DFT results

| crystal | space group | system | method | result |
|---|---|---|---|---|
| trigonal W₂Se₃Te | No. 156 | +2% (0001) biaxial strain | MS2 | electron effective mass 0.46 m_0 |
| hexagonal TaMoSe₄ | No. 187 | -2.25% (0001) biaxial strain | PBE+D3(BJ) | relative change in the (0001) interplanar spacing 0.782 % |